Ge6SSeTe4 [P3m1]; rVV10; cell parameter a 4.164 Å; unit-cell parameter c 21.75 Å; density ρ 5.375 g/cm3; mean nearest-neighbour (NN) spacing 2.798 Å
Co2LaZr [P4/mmm]; HSE06; lowest q = 0 optical phonon frequency ν_opt (minus sign if imaginary) 66.41 1/cm
MoNb3W4 [P4/mmm]; LDA; calculated bandgap 0.00 eV
SrRhSn [P4/nmm]; MACE-MPA-0 (machine-learned potential); lowest q = 0 optical phonon frequency ν_opt (minus sign if imaginary) 69.52 1/cm
CoRh2In [Fm-3m]; MS-PBEl; magnetization M 0.59 Bohr magnetons per atom
ScZnZr4 [Cmmm]; PBEsol; N(E) within ~0.2 eV of EF 1.109 states/eV per atom; arithmetic mean of the Voigt and Reuss shear moduli 29.10 GPa; aggregate Young's modulus Y (VRH) 78.54 GPa; Hill-averaged Poisson ratio 0.350; polycrystalline longitudinal sound velocity 4.466 km s⁻¹; isotropic aggregate VS 2.148 km s⁻¹
CSi2 [I-4m2]; GFN1-xTB (tight binding); calculated bandgap 0.37 eV
Y2C3N6 [C2/m]; PET-MAD-S 1.6 (machine-learned potential); formation energy -1.00 eV atom⁻¹